DFT results

Task: estimate the r²SCAN result for Cs3Ir2H9 (P63/mmc).
Answer: first moment of the normalized cesium partial phonon density of states 55 cm⁻¹, first moment of the normalized iridium partial phonon density of states 108 cm⁻¹ and first moment of the normalized hydrogen partial phonon density of states 1110 cm⁻¹